Calculated properties

formula & space group & theory & calculated VBM–CBM gap [eV] \\
\hline
WNbO5 & Amm2, no. 38 & HSE06 & 0.00 \\
Ni2ZnGe & Fm-3m & HSEsol & 0.00 \\